methyl-terminated amorphous SiO₂ with residual OH (2.8 Si-CH₃ and 1.4 OH per nm²), a model of SiOCH, reaction O-H* + SiH2I2 → O-SiH2I* + HI at a full inhibitor layer of (dimethylamino)trimethylsilane (bound by SiMe3(NMe2) + H* → SiC3H9* + C2H7N; 0.7 per nm²), cell footprint 1.45 nm², gas pressure set to 10 Pa by transition-state theory on ωB97M-V//r2SCAN+rVV10 (remark: not checked against measurements; one patch of a glass that a learned potential made; the slab may have a lower form; with estimated vibrations) -> log10 of the net rate per site in s⁻¹, ignoring competing reactions (250 °C) -9.4, log10 of the net rate per site in s⁻¹, ignoring competing reactions (400 °C) -7.5, log10 of the net rate per site in s⁻¹, ignoring competing reactions (550 °C) -6.3